{"compound": "C17H18O3S", "space_group": "P-1, no. 2", "method": "r2SCAN+rVV10", "average QTAIM atomic volume of C [Å3]": 10.2, "average QTAIM atomic volume of H [Å3]": 6.2, "average QTAIM atomic volume of O [Å3]": 15.9, "average QTAIM atomic volume of S [Å3]": 16.2}